Q: What does evGW@r²SCAN give for RbReO4 in I41/a (+3% biaxial strain in the (100) plane)?
A: The computed band gap is 8.45 eV.

Task: estimate the DFT-PBEsol result for hexagonal LiPdSr₂As₂ in P6̄m2 (-1% [010] uniaxial strain).
Answer: density of states within about 0.2 eV of the Fermi level 0.538 states/eV per atom, energy relative to the unstrained cell 0.707 meV/atom and uniaxial stress, positive in tension -0.989 GPa

Task: estimate the PET-OMat-S+D3(BJ) (machine-learned potential) result for rhombohedral SiBr₃ in R3̄.
Answer: elastic constant C44 2.27 GPa and Poisson's ratio (Hill average) 0.258

Task: estimate the DFT (LDA) result for Al3Ga4N4P3 in Imm2 (remark: doubtful).
Answer: density of states within about 0.4 eV of the Fermi level 0.076 states/eV per atom